First-principles data

Q: What does PET-OMat-S (machine-learned potential) give for HfZr2VN4 [P3m1] (remark: without LO-TO splitting)?
A: The top optical phonon is 656 cm⁻¹.

Task: estimate the MACE-MPA-0+D3(BJ) (machine-learned potential) result for Cd3ZnTe4 [Cm].
Answer: volume 33 Å³ per atom